PBEsol on r2SCAN+rVV10 geometries predicts that a free-standing (011) slab of polar orthorhombic (Pca21) ZrO2 with 8 cation layers (c as polar axis, both surfaces NH-substituted (1 NH for 1 O per 38 Å² on each), P+ and P− faces as cut) (remark: not checked against measurements; the film left that phase as it relaxed, and what it became depends on the search) has a slab excess energy over the bulk crystal and isolated NH3 and H2O at 0 K, divided by the combined area of both faces of 1.669 J/m^2 and an energy with respect to the bulk monoclinic (P21/c) phase and isolated NH3 and H2O molecules at 0 K of 545.1 meV per cation.